cubic BaF$_{2}$(111)/zinc-blende ZnTe(111)B heterostructure, coincidence cell 2 by r2SCAN+rVV10 with HSE06 band edges → valence-band offset (BaF$_{2}$ minus ZnTe) -4.73 eV, conduction-band offset (BaF$_{2}$ minus ZnTe) 2.07 eV
P-3m1 MgBr2(0001) on P21/c LaVO4(010) by r2SCAN+rVV10 with HSE06 band edges → valence-band offset (MgBr$_{2}$ minus LaVO$_{4}$) 0.0987 eV, conduction-band offset (MgBr$_{2}$ minus LaVO$_{4}$) 0.440 eV
trigonal MgBr$_{2}$(0001)/rhombohedral SbI$_{3}$(0001) heterostructure by r2SCAN+rVV10 with HSE06 band edges → valence-band offset (MgBr$_{2}$ minus SbI$_{3}$) -1.60 eV, conduction-band offset (MgBr$_{2}$ minus SbI$_{3}$) 1.67 eV
cubic KCl(100)/cubic CdSe(110) heterostructure, coincidence cell 2 by r2SCAN+rVV10 with HSE06 band edges → valence-band offset (KCl minus CdSe) -1.81 eV, conduction-band offset (KCl minus CdSe) 3.39 eV
tetragonal Ba$_{3}$In$_{2}$O$_{6}$(001)/TiO$_{2}$(100) (P4$_{2}$/mnm) heterostructure by r2SCAN+rVV10 with HSE06 band edges → valence-band offset (Ba$_{3}$In$_{2}$O$_{6}$ minus TiO$_{2}$) 0.579 eV, conduction-band offset (Ba$_{3}$In$_{2}$O$_{6}$ minus TiO$_{2}$) -0.680 eV
cubic NaCl(100)/kesterite Cu$_{2}$ZnSnS$_{4}$(100) heterostructure by r2SCAN+rVV10 with HSE06 band edges → valence-band offset (NaCl minus Cu$_{2}$ZnSnS$_{4}$) -1.99 eV, conduction-band offset (NaCl minus Cu$_{2}$ZnSnS$_{4}$) 3.37 eV
R-3c Al2O3(01-12) on F-43m LiZnN(100), fit 2 by r2SCAN+rVV10 with HSE06 band edges → valence-band offset (Al$_{2}$O$_{3}$ minus LiZnN) -2.55 eV, conduction-band offset (Al$_{2}$O$_{3}$ minus LiZnN) 3.75 eV
cubic RbF(100)/cubic Cu$_{3}$TaSe$_{4}$(100) heterostructure by r2SCAN+rVV10 with HSE06 band edges → valence-band offset (RbF minus Cu$_{3}$TaSe$_{4}$) -2.95 eV, conduction-band offset (RbF minus Cu$_{3}$TaSe$_{4}$) 2.39 eV
tetragonal ZrO$_{2}$(001)/orthorhombic CoAsS(010) heterostructure by r2SCAN+rVV10 with HSE06 band edges → valence-band offset (ZrO$_{2}$ minus CoAsS) -2.57 eV, conduction-band offset (ZrO$_{2}$ minus CoAsS) 1.34 eV
cubic Si(110)/cubic Y$_{2}$O$_{3}$(110) heterostructure by r2SCAN+rVV10 with HSE06 band edges → valence-band offset (Si minus Y$_{2}$O$_{3}$) 3.50 eV, conduction-band offset (Si minus Y$_{2}$O$_{3}$) -1.07 eV; vs expt.: the interface of Si with Y2O3: valence band offset 1.6 eV (in size, film, XPS), conduction band offset 3.3 eV (in size, film, XPS)
tetragonal CaMoO$_{4}$(101)/monoclinic In$_{2}$Ge$_{2}$O$_{7}$(010) heterostructure by r2SCAN+rVV10 with HSE06 band edges → valence-band offset (CaMoO$_{4}$ minus In$_{2}$Ge$_{2}$O$_{7}$) 0.179 eV, conduction-band offset (CaMoO$_{4}$ minus In$_{2}$Ge$_{2}$O$_{7}$) 1.12 eV
tetragonal MgF$_{2}$(110)/orthorhombic SrZnO$_{2}$(001) heterostructure by r2SCAN+rVV10 with HSE06 band edges → valence-band offset (MgF$_{2}$ minus SrZnO$_{2}$) -3.78 eV, conduction-band offset (MgF$_{2}$ minus SrZnO$_{2}$) 2.00 eV